Calculated properties

crystal; case; functional; remark; result
the reaction AlCl3* → AlCl2* + Cl* on Al/Sc-terminated Al3Sc(111) precovered with 3.0 (Cp) per nm²; 2.03 nm² cell; rev-vdW-DF2; "this method missed its lab check on clean surfaces' barriers; the saddle has no imaginary mode on a rigid slab; the surface itself rearranges; may include a further rebuilding of the surface"; E_TS relative to the gas-phase reactant -1.11 eV
a-Si3N4 with NH2 and NH surface densities of 4.3 and 4.3 nm⁻²; "band of the Si-N stretch of NH2 bonded to Si (mixed with the motion of the slab's own bonds; the higher in wavenumber of 2 such; one mode per cell) at the reacting site after the step N-H* + HfCl4 → N-HfCl3* + HCl, slab model with a cell area of 1.2 nm²"; PBEsol; "one small patch, and a learned potential made the glass; the product may have lower forms"; ⟨d⟩ of the stretching bonds 1.704 Å
H-terminated Si(100)-(2×1) (one H per dimer atom); etch step (*Si)2(*SiH)Si• + FNO(g) → (*Si)2(*SiH)SiF + NO(g) (the dangling bond taking F from FNO), lateral cell size: 1.18 nm²; r2SCAN+rVV10; its k-points omit Γ, so the gap may be too wide; "energy of the highest occupied state of the initial slab, referenced to vacuum -5.11 eV; pre-reaction lowest unoccupied energy level of the slab with respect to vacuum -3.98 eV"
H-covered 3C-SiC(001)-2×1; "reaction SiH2Cl2(g) + H* → SiH2Cl* + HCl(g) (exchange with a surface group; the two bonds swap partners) at a surface Si atom, 1.52 nm² cell"; RPBE//r2SCAN+rVV10; not checked against measurements; "surface reaction barrier from the adsorbed reactant, E_act 2.83 eV; TS energy vs. separated reactants 3.04 eV; reverse activation energy from the adsorbed products 1.78 eV; overall energy barrier including desorption (largest rise from any state to a later one) 3.04 eV"